First-principles data

Calculations on orthorhombic Pd6Cu5Ag [Cmmm] with r²SCAN yield an interband ε_2 averaged over 800–2500 nm of 23. Calculations on cubic NpFe [Fd-3m] with r²SCAN yield a shortest Np–Fe distance of 2.73 Å and a Np–Np nearest-neighbor distance of 2.73 Å. Calculations on cubic Cs2PuI6 [Fm-3m] with HSE yield a calculated E_g of 1.34 eV. Calculations on monoclinic FrAtCl4 [C2/c] with r2SCAN+rVV10 yield a mean atomic volume of 34.4 Å^3/atom. Calculations on YAgZn3 [Cmcm] with r²SCAN yield a ρλ figure of merit along the worst transport axis of 16.7 ×10⁻¹⁶ Ω m². With HSE, we obtain for rhombohedral Bi2MgSe4 [R-3m] a calculated min. direct gap of 1.20 eV, a calculated band gap including spin-orbit coupling of 0.50 eV and a calculated smallest same-k valence-to-conduction gap with SOC of 0.50 eV. With HSE, we obtain for wurtzite ZnPo a calculated E_g of 0.54 eV. Calculations on rhombohedral SrGa2I6 [R3] with r2SCAN+rVV10 yield an enthalpy of formation of -1.00 eV/atom. Calculations on monoclinic Ni8Si2P [C2/m] with r²SCAN yield an EFG V_zz (Si) of 0.99 ×10²¹ V/m², an asymmetry parameter η of the Si EFG tensor of 0.75, an EFG V_zz (P) of 2.09 ×10²¹ V/m² and an asymmetry parameter η of the P EFG tensor of 0.47. With r²SCAN, we obtain for tetragonal PtCu4 [I4/m] an interband ε_2 averaged over 800–2500 nm of 27. With r2SCAN+U+rVV10, we obtain for triclinic TlMnFeCl5 [P-1] an E_above_hull of 42 meV/atom, a mass density of 4.10 g/cc and a SOC-corrected formation energy of -1.315 eV/atom. With r²SCAN, we obtain for tetragonal TaV2Sn [P4/mmm] a Sn 5p orbital occupancy per atom of 3.0 and a centroid of the occupied Sn 5p PDOS (E_F = 0) of -3.66 eV.